Calculated properties

According to ωB97X-D3(BJ), the bimolecular gas-phase exchange Ga(CH3)3 + SiH2Cl2 → Ga(CH3)2Cl + SiH2ClCH3 has a r_Ga–Cl (new bond in product 1) of 2.17 Å, a Mayer bond order of the new Ga-Cl bond in the first product of 1.04, a Ga Hirshfeld charge (first product) of 0.53 e, a distance between the newly bonded Si and C atoms in the second product of 1.86 Å, a Mayer bond index for the Si-C bond formed in the second product of 1.13 and a Hirshfeld charge on Si in the second product of 0.35 e.
According to ωB97X-D3(BJ), gaseous GaCl2(OiPr)⁻ (doublet, anion of: dichloro(isopropoxo)gallium) has a distance from central Ga to ligand Cl of 2.272 Å, a r(Ga-O) of 1.849 Å, a θ_Cl-Ga-Cl of 106 degrees, a smallest chlorine–gallium–oxygen angle of 107 degrees and a maximum Cl-Ga-O angle of 108 degrees.